First-principles data

Task: estimate the DFT-r2SCAN result for V3Ni2 (Fmmm) (remark: doubtful: the cells may differ in a second way, such as a distortion that only some of them made, so their differences needn't come from the stated change).
Answer: lattice parameter b 3.719 Å

Q: What does DFT-r2SCAN give for Mg2ZrAg2Ga2 (C2/m)?
A: The lattice parameter b is 4.416 Å, the cell parameter along the c axis is 8.353 Å, the volumetric mass density is 6.126 g/cm3, the mean NN distance is 2.704 Å and the mean interatomic distance between silver and its 11 nearest neighbouring atoms is 2.910 Å.